LAK on r2SCAN geometries gives a Zn atom (bonded to 4 O; 3.89 Å from the defect) at interstitial H (charge -1; as a hydroxyl; nearest metals Ga at 2.5 Å, Ga at 2.6 Å, Zn at 2.6 Å, Ga at 2.8 Å and Zn at 2.9 Å) in amorphous InGaZnO4 (cooled at 270 K/ps) (remark: such values missed their lab check; a learned potential made the glass; it may ionize in a larger cell; metals trap two of the electrons, and in HSE06 such forms are almost never as stable as charge +1) a quadrupole coupling C_Q of ⁶⁷Zn of 32.6 MHz.